Computed values

formula  space group  theory  average QTAIM charge of Ti [e]  average QTAIM charge of Ta [e]  average QTAIM charge of Nb [e]
TiTa6Nb  Amm2  r2SCAN meta-GGA  0.95  -0.16  -0.01